Calculated properties

Crystal, Symmetry, measured, Method, Remark, ΔH_f [eV atom⁻¹]
Bi2O2S, Pnnm, -, MACE-MPA-0 (machine-learned potential), -, -1.10
CsNaCdO2, C2/m, -, r2SCAN, -, -1.30
LiZn2AlS4, I-42m, -, TM, doubtful: it includes the strain energy of another functional's geometry, -1.05
Ti2Sn3S4Se6, P3m1, -, rVV10, -, -0.67
Fr4ZnAs2, R-3m, -, PBEsol, -, -0.36
Ga4Ge4Te3S, Pm, -, LDA, -, -0.26
MnSnS4, P2/m, -, MS-PBEl, doubtful: it includes the strain energy of another functional's geometry, -0.43
Nb2O3, C2/c, -, PBEsol, -, -2.41
Cu3Al2, I4/mmm, Cu3Al2 (phase not stated): formation enthalpy -26.2 kcal/mol (298 K), HSE06, doubtful: it includes the strain energy of another functional's geometry, -0.21
Mn2Fe4Al3In3, I4/mmm, -, MACE-MPA-0 (machine-learned potential), -, 0.08
LaZrCo2, P4/mmm, -, PBEsol, -, -0.11
Sn2Mg2S3Se, Pmm2, -, HSE06, -, -0.74
La3LuN2Se2F2, Cm, -, PBEsol, -, -2.37
Ge3S2Se, Immm, -, PBEsol, -, -0.26
MgCd2ZnTe4, R3m, -, PBEsol, -, -0.48
Rb4H4TeS3, Cm, -, r2SCAN, -, -0.71